Within r2SCAN, Fe2IrGe (F-43m) is found to have a 3d orbital population per Fe atom (occupied states) of 6.8, an EF-referenced center of mass of the occupied Fe 3d partial DOS of -2.84 eV, a 5d orbital population per Ir atom (occupied states) of 8.2, an EF-referenced center of mass of the occupied Ir 5d partial DOS of -3.75 eV, a 4s orbital population per Ge atom (occupied states) of 1.4 and an EF-referenced center of mass of the occupied Ge 4s partial DOS of -10.54 eV.